First-principles data

[hybrid DFT (HSE06)] alpha-quartz silica [P3₂21], (F_O + B_Si) complex, charge -1, spin 1/2, about C1 symmetry, nucleus: O with 2 Si at 1.61 Å, 3.62 Å from the atom with the most spin (remark: this charge is never the stable one): p contribution to the site's PAW-sphere spin magnetisation = 0.002 electrons
[hybrid DFT (HSE06)] monoclinic hafnium oxide [P2₁/c], (Fᵢ + F_O) complex, charge +1, spin 1/2, on the O site with 3 Hf at a mean 2.08 Å, about C1 symmetry, nucleus: O with 1 F at 2.13 Å, 3 Hf at 2.16 to 2.22 Å and 1 O at 2.22 Å, with the most spin (remark: a lower, rearranged state exists): p contribution to the site's PAW-sphere spin magnetisation = 0.605 electrons